Simulation summary

formula  space group  case  theory  remark  result
amorphous InGaZnO4 of low density (5.53 g/cm³)  -  O vacancy (charge +1; the missing O was bonded to 2 Ga and 3 Zn; nearest metals Ga at 1.6 Å, Zn at 2.3 Å, Zn at 2.4 Å, Ga at 2.4 Å and Zn at 2.4 Å)  DFT (r2SCAN)  not checked against measurements; a learned potential made the glass; this form is never the stable one in HSE06  standard deviation of the complete electron paramagnetic resonance line shape from hyperfine coupling to indium, gallium and hydrogen nuclei 68.0 mT; overall ESR hyperfine broadening from In, Ga and H nuclei (standard deviation σ, single dominant nucleus excluded) 18.7 mT; PR_spin (fraction of cell, ≈170 atoms) 0.049
(100) HfF4  -  reaction Hf(CH3)* + F* + CH4(g) → Hf(CH3)2* + HF(g) at a top Hf atom (originally bonded to 6 F), 1.52 nm² supercell  r²SCAN+rVV10  not checked against measurements  energy of reaction for ligand uptake 2.63 eV
Be-Zr co-doped wurtzite AlN with 16.7% Be and 16.7% Zr on the cation sites  -  0 GPa, Al32Be8Zr8N48 quasirandom supercell, single configuration  hybrid DFT (HSE06)  the same calculation in r2SCAN+rVV10 missed its lab check  electromechanical coupling factor kt² 14.3 %
gas-phase reaction SiBr3I → SiBr2I + Br  -  -  a collision-limit estimate on PBE0-D3(BJ) with Lindemann falloff  not checked against measurements  log10 of the upper limit to the rate constant in s⁻¹ at 300 °C in 100 Pa of N2 -15.4
the reaction SiClN(CH3)2* → N(CH3)2* + SiCl* on Si-terminated TiSi(210) (axes b < c < a)  -  -  harmonic transition-state theory on rev-vdW-DF2  this method missed its lab check on barriers; the saddle has no imaginary mode on a rigid slab  log10 k_f(200 °C) in s⁻¹ 3.2; log10 k_f(300 °C) in s⁻¹ 5.1; log10 k_f(400 °C) in s⁻¹ 6.4; log10 of the reverse rate constant in s⁻¹ at 300 °C, per site at unit coverages 9.3
cubic columbium (Nb)  #229  freestanding (110) thin film (t = 1.41 nm), 6 monolayers, 300 K, transport along [001]  DFT (r2SCAN)  not checked against measurements  ballistic electrical conductance per unit width with a rigid -0.2 eV shift of the Fermi level 33.6 G₀/nm; ballistic electrical conductance per unit width with a rigid -0.1 eV shift of the Fermi level 31.3 G₀/nm; ballistic electrical conductance per unit width with a rigid +0.1 eV shift of the Fermi level 29.1 G₀/nm; ballistic electrical conductance per unit width with a rigid +0.2 eV shift of the Fermi level 27.3 G₀/nm
gas-phase dissociative ionization e⁻ + Zr(OiPr)4 → Zr(OiPr)3⁺ + OiPr + 2 e⁻  -  -  r²SCAN-D4//ωB97X-D3(BJ)  not checked against measurements  0 K thermochemical limit for the reaction 10.30 eV
reaction MoH2(EtCp)2* + O* → MoH2(EtCp)* + cyclo[C(CH2CH3)(O)CHCHCHCH]* on Mo(110)  -  -  harmonic transition-state theory on r²SCAN+rVV10//rev-vdW-DF2  the same calculation in rev-vdW-DF2 missed its lab check on barriers; the saddle is only one stage's, and another may be higher; the barrier may be too low, as DFT didn't follow the whole path; DFT didn't follow the whole path  log10(k_f/s⁻¹) at 200 °C, per site at unit coverages -9.5; log10(k_f/s⁻¹) at 300 °C, per site at unit coverages -5.7; log10(k_f/s⁻¹) at 400 °C, per site at unit coverages -3.0; log10 of the reverse rate constant in s⁻¹ at 300 °C, per site at unit coverages 5.5
a-InGaZnO (In:Ga:Zn = 3:1:1)  -  Zn atom (neighbours O at 1.99, 2.01, 2.02 and 2.05 Å; nearest metal Zn at 3.13 Å; 2.4 Å from the defect) at interstitial H (charge 0; as H on metal; nearest metals In at 1.9 Å, Ga at 2.0 Å, Zn at 2.4 Å, In at 3.5 Å and Zn at 3.6 Å)  DFT (r2SCAN)  a learned potential made the glass; the structure isn't a minimum in HSE06; the isotropic part lacks core polarization; this form is never the stable one in HSE06  ⁶⁷Zn isotropic hyperfine parameter A_iso -14.8 MHz; zinc-67 principal hyperfine parameter A of smallest magnitude -14.5 MHz; principal ⁶⁷Zn HFCC (middle in magnitude) -14.8 MHz; ⁶⁷Zn hyperfine principal value (largest in magnitude) -15.0 MHz
single interstitial Al atom in a-W2C  -  inserted into the largest voids, then relaxed, average over sites  PBEsol on r²SCAN geometries  not checked against measurements; a learned potential made the glass; the glass settled further at some sites  solution energy relative to bulk Al 0.17 eV
a-InGaZnO (In:Ga:Zn = 2:1:1)  -  O atom (bonded to 1 Ga and 2 Zn; 3.38 Å from the defect) at an O vacancy holding one H (charge -1; as H on metal; the missing O was bonded to 1 In and 2 Ga; nearest metals Ga at 1.9 Å, In at 2.0 Å, Ga at 2.7 Å, Zn at 3.1 Å and Zn at 3.3 Å)  LAK on r²SCAN geometries  such values missed their lab check; a learned potential made the glass; it may ionize in a larger cell; metals trap two of the electrons, and in HSE06 such forms are almost never as stable as charge +1  ¹⁷O quadrupolar coupling constant C_Q 4.46 MHz
a shorted capacitor of polar (Pca21) Hf0.5Zr0.5O2 (001) between Ti-ended TiN(111) electrodes  -  8 cation planes thick, ordered alloy, rock-salt TiN strained to fit the film, abrupt single-domain model, polarization counted from cubic fluorite, with Ti in place of all the outermost cations at its top interface, at the bottom electrode  PBEsol on r²SCAN+rVV10 geometries  the same calculation in r2SCAN+rVV10 missed its lab check; sensitive to spin; includes any change in the interface's bonding  change in the interfacial barrier E_C − E_F on ferroelectric switching (P away from minus toward the electrode) 0.36 eV
an isolated pair of neutral Ti and Os atoms  -  lowest electronic state found, relative to the separate atoms  scalar-relativistic r²SCAN  not checked against measurements  V(r = 0.7 Å) 664.2 eV; V(r = 0.8 Å) 376.0 eV; V(r = 0.9 Å) 216.7 eV
hexagonal elemental ruthenium (Ru)  #194  P(i), ground-state configuration, P adjacent to 6 Ru  DFT (r2SCAN)  -  P vibrational energy ħω (lowest of three modes, frozen host lattice) 58 meV; energy quantum of the second-highest of the three localised phosphorus vibrations with the host held fixed 64 meV; ħω_max of the three P modes (fixed host) 64 meV
gas-phase dissociative electron attachment e⁻ + GaMe3(OMe2) → GaMe2(OMe2) + CH3⁻  -  -  ωB97M-V//ωB97X-D3(BJ)  not checked against measurements  0 K thermochemical limit for the reaction 3.30 eV
3C-SiC (F-43m) with Sn on 3.12% of the C sites (1.5×10²¹ cm⁻³)  -  periodic array of neutral dopants, at the undoped r2SCAN lattice, no spin-orbit coupling  LAK on r²SCAN geometries  not checked against measurements; the valence band edge is ill-defined  computed mean energy of the Sn p level in the gap (above the valence band edge) 0.79 eV; computed bottom of the Sn p level in the gap (above the valence band edge) 0.43 eV; computed top of the Sn p level in the gap (above the valence band edge) 1.07 eV; electron occupancy of the Sn p-derived defect level in the gap 100 %; share on Sn of the Sn p level in the gap 34 %
amorphous Ga2O3  -  O atom (bonded to 3 Ga; 3.73 Å from the defect) at interstitial H (charge -1; as H on metal; nearest metals Ga at 1.6 Å, Ga at 1.9 Å, Ga at 2.8 Å, Ga at 2.9 Å and Ga at 2.9 Å)  HSE06 on r²SCAN geometries  such values missed their lab check; a learned potential made the glass; usually not the lowest form at this charge  ¹⁷O quadrupolar coupling constant C_Q 5.61 MHz
intermediate complex in the ligand exchange HfF4 + Al(CH3)3 → Hf(CH3)F3 + Al(CH3)2F in the gas phase  -  total spin 0, having both the existing and the new bonds  r²SCAN-D4//ωB97X-D3(BJ)  not checked against measurements  H − H(separated reactants) at 298 K -97.3 kJ/mol
(2×1)-reconstructed Si(001) slab with the remaining surface sites capped by H atoms  -  reaction B(CH3)3(g) → B(CH3)2* + CH3* (dissociative adsorption) at the two atoms of one dimer (bare Si and bare Si), cell area 2.36 nm²  transition-state theory on HSE06-D3(BJ)//r²SCAN+rVV10  r2SCAN+rVV10 missed its lab check on barriers  log10 of the reaction rate per free site (s⁻¹) from the gas phase at 1 Torr and 400 °C 2.7; log10 of the reaction rate per free site (s⁻¹) from the gas phase at 1 Torr and 600 °C 2.1; log10 of the reaction rate per free site (s⁻¹) from the gas phase at 1 Torr and 800 °C 1.8; log10 of the reaction rate per free site (s⁻¹) from the gas phase at 1 Torr and 1000 °C 1.6; log10 k for the surface reaction of the adsorbed reactant (k in s⁻¹, 400 °C) 11.5; log10 k for the surface reaction of the adsorbed reactant (k in s⁻¹, 600 °C) 11.6
non-polar orthorhombic (Pbcn) HfO2 with Ce on 6.25% of the cation sites  -  clamped to the polar phase's (001) plane at +2% biaxial strain, in its own lowest orientation, one quasi-random Hf30Ce2O64 cell  DFT (PBEsol)  not checked against measurements  shortest pseudocubic lattice parameter 5.146 Å; intermediate-length cell edge in the pseudocubic setting 5.352 Å; longest edge of the pseudocubic cell 5.531 Å
rock-salt AlN doped with 41.7 at.% Sc (cation basis)  -  0 GPa, Al28Sc20N48 quasirandom supercell, single configuration  DFT (r2SCAN)  the same calculation in r2SCAN+rVV10 missed its lab check  energy relative to the wurtzite phase 24.6 meV per formula unit
α-aluminium oxide  #167  La(Al)  DD-RSH-CAM  -  d_min(La–O), q = 0 2.12 Å; off-center distance of the La dopant, charge state 0 0.54 Å
amorphous Ga-Zn oxide (Ga:Zn = 1:5)  -  Zn atom (bonded to 4 O at 1.91 to 2.06 Å) (the higher in coupling of 2 such), defect-free, quenched sample 2  LAK on r²SCAN geometries  such values missed their lab check; a learned potential made the glass  electric quadrupole interaction constant C_Q(⁶⁷Zn) 23.9 MHz
gas-phase dissociative electron attachment e⁻ + IrCp(CNMe) → Ir(CNMe) + Cp⁻  -  CNMe: methyl isocyanide  ωB97M-V//ωB97X-D3(BJ)  not checked against measurements; a ground state's spin is unsure  0 K thermochemical limit for the reaction 1.38 eV